Calculated properties

We ran B3LYP-D4/C-PCM with 12 explicit outer waters on aqueous [SbF5(OH)]⁻ (octahedral, singlet) and found that its average first-shell Sb–F distance is 1.950 Å, its mean bond length ⟨Sb–OH⟩ is 1.935 Å, its number of H-bonds donated by the solute to the outer waters is 1 and its hydrogen-bond number NHB (donor: outer waters, acceptor: solute) is 4. When a Ti-for-Sn substitution (TiSn) in rutile SnO2 (charge +1, spin 1/2, about C2v symmetry, nucleus: Ti with 6 O at 1.85 to 2.21 Å, part of the defect, 2.21 Å from the atom with the most spin) is calculated with DD-PBE0 on HSE06 geometries, the spin-up minus spin-down electron count in the atom's Voronoi cell is -0.020 electrons. When thermal ALD of RuAl on Al-terminated RuAl(100) from Ru(C6H6)(chd), then AlCl3, then H2 (doses: 10 Pa for 2 s then 100 Pa for 10 s then 100 Pa for 10 s, with 5 s purges, chd: 1,3-cyclohexadiene) is calculated with a mean-field microkinetic model on optB88-vdW//rev-vdW-DF2 (worse than guessing on published processes) (remark: this model missed its lab check; growth from the precursor alone may be false; the model has no sink for the precursor's carbon, so any that stays limits growth; no growth of RuAl, with solid C favoured; that may be false, as this functional puts deposition too far uphill; not yet steady), the net Al loading per cycle at T = 300 °C is 0.00 atoms/nm² and the net Ru loading per cycle at T = 300 °C is 0.055 atoms/nm². When an In vacancy with added 2 H near the interface of amorphous HfO2 on amorphous In3GaZn2O8 (3.2 Å into the amorphous In3GaZn2O8 from interface 1) is calculated with HISS (remark: one site in one model; includes a wider rearrangement of the stack; the passivant doesn't stay bonded at the defect; not checked against measurements), the binding energy against dissociation into 2 free H atoms (positive = bound), with charge +1 conserved is 8.91 eV and the passivation energy gain relative to 2 free H atoms (positive = bound), for a midgap Fermi level in a-In3GaZn2O8 is 9.15 eV. When an extra Ru atom in amorphous Al3O3N (charge +1, mean over cells) is calculated with DFT-r2SCAN (remark: a learned potential made the glass), the Bader charge of ruthenium (Ru) at the beginning of the diffusion hop is 0.36 e, the total magnetization at the starting point of the migration path is 1 μB, the nearest-neighbor distance of Ru in the initial state of migration is 2.12 Å and the glass strain energy at the initial minimum of the migration path is 1.48 eV. When a Sc-for-Si substitution (ScSi) in 4H-SiC (4H polytype, quasicubic silicon site, -1 charge state) is calculated with r²SCAN + T-matrix (remark: not checked against measurements; the defect's scattering is probably a little low; a weak resonance can come from the cell's size), the resonant frequency of phonon–defect scattering is 5.5 THz. When an O atom (bonded to 1 Ga and 2 Zn; 2.90 Å from the defect) at an O vacancy (charge 0; the missing O was bonded to 1 Ga and 2 Zn; nearest metals Ga at 1.6 Å, Zn at 1.6 Å, Zn at 1.7 Å, Zn at 3.2 Å and Ga at 3.3 Å) in amorphous gallium zinc oxide with an atomic Ga:Zn ratio of 1:5 is calculated with LAK on r²SCAN geometries (remark: such values missed their lab check; a learned potential made the glass), the ¹⁷O quadrupole coupling constant (C_Q) is 4.12 MHz. We ran rev-vdW-DF2 on the reaction Co(acac)* → Co* + acac* on Al/Co-terminated CoAl(110) (acac: acetylacetonate) (remark: this method puts whole depositions too far uphill; the program warned about an electronic state) and found that its ΔE_rxn (species adsorbed separately) is 0.01 eV. We ran RPBE//rev-vdW-DF2 on the reaction CH3CH2OH* + F* → CH3CH2O* + HF* on Mo(110) (remark: not checked against measurements) and found that its ΔE_rxn (species adsorbed separately) is 0.05 eV. We ran PBE0-D3(BJ)//ωB97X-D3(BJ) on the gas-phase ion-pair formation e⁻ + GaBr3(thf) → GaBr2(thf)⁺ + Br⁻ + e⁻ (thf: tetrahydrofuran) (remark: not checked against measurements) and found that its 0 K thermochemical threshold energy is 6.76 eV. When the reaction [C6H6N]* + Ru(tmm)(CO)3 → [C6H6N]Ru(tmm)(CO)2* + CO (Ru(tmm)(CO)3 = tricarbonyl(trimethylenemethane)ruthenium) at a full inhibitor layer of aniline (bound by aniline + OH* → C6H6N* + H2O; 4.5 per nm²), less one molecule per cell, on amorphous Al2O3 with 7.2 OH per nm² (1.11 nm² cell, gas at 10 Pa) is calculated with transition-state theory on HSE06-D3(BJ)//r²SCAN+rVV10 (remark: not checked against measurements; an unconfirmed saddle; one patch of a glass that a learned potential made; the slab has a lower form; with estimated vibrations), the lg(r_net / s⁻¹) per site, competing pathways excluded, T = 150 °C is -16.8, the lg(r_net / s⁻¹) per site, competing pathways excluded, T = 250 °C is -13.9 and the lg(r_net / s⁻¹) per site, competing pathways excluded, T = 350 °C is -11.9. When a Ga atom (bonded to 4 O at 1.81 to 1.91 Å) in amorphous multicomponent oxide with In, Ga and Zn cations in a mole ratio of 2:1:1 (quenched, defect-free, sample ID 2) is calculated with DFT-r2SCAN (remark: such values missed their lab check; a learned potential made the glass), the ⁷¹Ga quadrupole coupling constant (C_Q) is -22.7 MHz and the EFG tensor asymmetry is 0.64. We ran DFT-HSE06 on germanium dangling bond with two Ge neighbors and one O neighbor, near the interface between Ge(001) and GeO2 (0.9 Å into the Ge from interface 1, total charge +1, reaction: Ge-H + H on an anion → bare Ge + H2) (remark: one path at one site in one model; the reactants have a lower arrangement; not checked against measurements) and found that its IS energy vs. isolated DB⁰ + H2(g) + h⁺ at the Ge VBM is -0.51 eV. We ran r²SCAN+rVV10 on adsorbed CH3 on bare Ru(0001) (molecular adsorption, coverage 0.99 nm⁻²) (remark: this method missed its lab check) and found that its adsorption energy E_ads (negative = exothermic) is -2.44 eV. We ran r²SCAN-D4/SMD//B3LYP-D4 with no outer waters on the aqueous conversion of [CeF2(OH)(H2O)2] (distorted trigonal bipyramidal, doublet) to [CeF2(OH)(H2O)3] (octahedral, doublet) (water in the balanced reaction taken as liquid) (remark: not checked against measurements; Ce's f orbital was held fixed, which can move it by several kJ/mol) and found that its Gibbs energy change under standard-state conditions at 25 °C is 3.4 kJ mol⁻¹. When free-standing TiO2 in the rutile structure (P42/mnm, (101) slab, thickness = 6 cation layers) (2×1 in-plane cell, uptake of 5 HF per face per 50 Å²) is calculated with r²SCAN on r²SCAN+rVV10 geometries (remark: not checked against measurements; these methods wrongly put other TiO2 phases below rutile), the ΔE vs. bulk rutile (P42/mnm) + free HF at 0 K is -309.0 meV per cation. We ran PBE0-D3(BJ)//ωB97X-D3(BJ) on the gas-phase dissociative ionization e⁻ + Hf(NMe2)(OH)3 → Hf(OH)3 + NMe2⁺ + 2 e⁻ (remark: not checked against measurements; a ground state's spin is unsure; the ion is taken intact, though it has a lower isomer) and found that its 0 K thermochemical threshold energy is 12.50 eV. We ran transition-state theory on r²SCAN+rVV10 (no better than guessing on published processes) on the initial uptake of tricarbonyl(trimethylenemethane)ruthenium after the inhibitor 3-hexyne (100 Pa; a full layer wherever it stays) on bare TiN(100) versus amorphous SiO2 with 4.1 OH per nm² (precursor at 10 Pa) (remark: this method missed its lab check on sticking probabilities; first steps on ideal surfaces, not a film's selectivity; one patch of a glass that a learned potential made; the limits are for a further step that takes 1 s or no time; the reference surface relaxed to a lower form; the slab has a lower form; this approach missed its lab check on selectivity; uptake on TiN(100) is rough) and found that its lower-bound estimate of the decadic logarithm of the uptake-rate ratio of TiN(100) to SiO2 at 150 °C is -16.5, its lower-bound estimate of the decadic logarithm of the uptake-rate ratio of TiN(100) to SiO2 at 250 °C is -15.7, its lower-bound estimate of the decadic logarithm of the uptake-rate ratio of TiN(100) to SiO2 at 350 °C is -15.0, its upper limit of log10 of the uptake rate on TiN(100) over that on SiO2 at 150 °C is -11.7, its upper limit of log10 of the uptake rate on TiN(100) over that on SiO2 at 250 °C is -8.1 and its upper limit of log10 of the uptake rate on TiN(100) over that on SiO2 at 350 °C is -4.9. When an O atom (bonded to 2 In and 2 Ga; 3.87 Å from the defect) at interstitial H (charge +1; as a hydroxyl; nearest metals Ga at 2.5 Å, Ga at 2.5 Å, In at 2.6 Å, Ga at 2.9 Å and Ga at 3.3 Å) in amorphous multicomponent oxide with In, Ga and Zn cations in a mole ratio of 1:2:1 is calculated with DFT-r2SCAN (remark: not checked against measurements; a learned potential made the glass; without the cell's charged background, about 0.2 eV higher per unit of positive charge; with the core hole its sign may differ), the initial-state ΔBE(O 1s) vs. the O mean in the defect-free film is -0.33 eV and the initial-state ΔBE(O 1s) vs. the same atom without the defect is 0.03 eV. We ran RPBE//rev-vdW-DF2 on the reaction Rh(cod)(Cp)* + O* → Rh(cyclo[CH2CH2CHCHCH2CHCHCH])(Cp)* + OH* on Rh(111) precovered with 7.6 O per nm² (1.57 nm² cell, cod: 1,5-cyclooctadiene) (remark: the layer rearranges into a higher form than its reference, and a lower one may exist; the search may have missed a lower arrangement of the layer; the clean surface's cell may differ in width; it binds differently on the clean surface) and found that its ETS(covered) − ETS(clean), both relative to the gas phase is -0.18 eV. When the reaction MoOCl3* + H2 → MoHOCl2* + HCl on amorphous HfO2 slab (OH density 6.7 nm⁻²) after MoOCl4 → MoOCl3(ads) + Cl(ads) (1.19 nm² periodic slab, gas held at 10 Pa) is calculated with transition-state theory on r²SCAN+rVV10 (remark: not checked against measurements; one patch of a glass that a learned potential made; other bonds change too; the precursor's own reaction is doubtful; the reference surface relaxed to a lower form), the kB T² d ln k_des/dT for the gaseous product at 250 °C is 0.29 eV, the log10 of the pre-exponential factor for product desorption in s⁻¹ at 250 °C is 15.1 and the log10 of the desorption rate constant of the gaseous product in s⁻¹ at 250 °C is 12.3. We ran DFT-PBEsol on atomic Nb adsorbed on the Si-terminated surface of (10-10)-oriented C40 NbSi2 (lowest-energy surface reconstruction found within the (1×1) cell) (remark: the same calculation in r2SCAN missed its lab check on pure metals' adatoms; its lowest form is Nb on Si's site plus Si adatom; a lower path may exist; may not be converged with the cell's size) and found that its barrier height for migration along the [010] direction is 1.88 eV, its diffusion activation energy Q = E_f + Em along [010], stoichiometric crystal at 300 °C is 3.22 eV and its transition-state energy relative to the unreconstructed defect for migration along [010] is 1.46 eV. We ran HSE06+rVV10 on r²SCAN+rVV10 geometries on one Ag atom on free-standing pristine monolayer h-BN (where it lands, in a periodic sheet of 72 atoms) and found that its HOMO energy relative to the vacuum level on the atom's side is -4.53 eV and its ε_LUMO relative to E_vac on the atom's side is -2.96 eV. When the gas-phase dissociation Nb(NEt2)2 → Nb(NEt2) + NEt2 is calculated with ωB97M-V//ωB97X-D3(BJ) (remark: not checked against measurements), the bond dissociation energy (BDE) at 0 K is 3.67 eV. We ran DFT-r2SCAN on interstitial Fe in β-Si3N4 in P63/m (net spin 2 μB at charge -2 and 1 μB at charge -3) (remark: the same atoms are lower as another defect; may be a broken-symmetry spin state; this method missed its lab check) and found that its (-2/-3) CTL above the VBM is 4.85 eV and its (-2/-3) CTL below the CBM is 0.14 eV. We ran DFT (LDA) on rutile-type TiO2 with 1 substitutional Al on the Ti sublattice and 1 interstitial H per 8-formula-unit cell (coherent epitaxial (101) film on MoO2, most stable of the arrangements tested, P1 structure, in the ideal rutile frame) (remark: the same calculation in PBEsol on the r2SCAN+rVV10 structure missed its lab check; for one orientation of the dopants) and found that its optical dielectric constant along the a axis is 5.89, its ε∞ along b is 5.99 and its ε∞ along c is 7.34. We ran DFT-r2SCAN on an In atom (bonded to 6 O; 3.94 Å from the defect) at an O vacancy holding one H (charge +1; as H on metal; the missing O was bonded to 2 Ga and 1 Zn; nearest metals Ga at 1.8 Å, Zn at 2.1 Å, Ga at 2.3 Å, Zn at 2.9 Å and In at 3.2 Å) in amorphous multicomponent oxide with In, Ga and Zn cations in a mole ratio of 2:1:2 (remark: not checked against measurements; a learned potential made the glass; without the cell's charged background, about 0.2 eV higher per unit of positive charge; with the core hole its sign may differ) and found that its initial-state ΔBE(In 1s) vs. the In mean in the defect-free film is -0.25 eV and its initial-state ΔBE(In 1s) vs. the same atom without the defect is -0.09 eV. When the gas-phase dissociative electron attachment e⁻ + HfCl2(OEt) → HfCl(OEt) + Cl⁻ is calculated with B2GP-PLYP-D3(BJ)//ωB97X-D3(BJ) (remark: not checked against measurements; the spin-orbit correction may lower a closed shell slightly too much), the 0 K thermochemical threshold energy is 1.59 eV. When tetragonal (P42/nmc) ZrO2 with Ca on 3.12% of the cation sites and compensating vacancies on 1.56% of the O sites (clamped to the polar phase's (111) plane at -3% biaxial strain, in its own lowest orientation, one quasi-random Zr31CaO63 cell) is calculated with r²SCAN+rVV10 (remark: this method missed its lab check; the tetragonal cell is distorted, and is tetragonal only on average), the tr(ε^S)/3 (static, relative) is 31.4, the out-of-plane static dielectric constant (constant strain, fourfold axis ~55° from the surface normal) is 35.0, the smallest eigenvalue of the static εr tensor at zero strain change is 17.4, the intermediate principal static κ at fixed strain is 35.0 and the largest principal static relative permittivity ε^S is 41.8. When Th segregated at the Σ5 (210)[001] symmetric tilt grain boundary in fcc Ir (areal solute density 1/0.83 nm⁻²) is calculated with DFT-PBEsol (remark: only its sign in r2SCAN was checked against measurements; the fracture surfaces are metastable), the Rice-Wang change in work of separation per solute atom, solute at its most stable site on either fracture surface (negative if embrittling) is -2.38 eV. We ran harmonic transition-state theory on rev-vdW-DF2 on SiCl3F* ⟶ SiCl3* + F* at the Si-terminated (011) facet of PtSi (lattice constants b < a < c) (remark: this method missed its lab check on barriers) and found that its log10(k1/s⁻¹), forward step, T = 200 °C is 2.6, its log10(k1/s⁻¹), forward step, T = 300 °C is 4.3, its log10(k1/s⁻¹), forward step, T = 400 °C is 5.5, its log10(k_rev/s⁻¹) at 300 °C, per site at unit coverages is -6.6 and its log₁₀ of the surface reaction probability per collision from the gas phase at 300 °C is -8.8. We ran B2GP-PLYP-D3(BJ)//ωB97X-D3(BJ) on the gas-phase ion-pair process e⁻ + BCl2(OH) → BCl2⁺ + OH⁻ + e⁻ (remark: not checked against measurements) and found that its 0 K thermochemical threshold energy is 11.80 eV.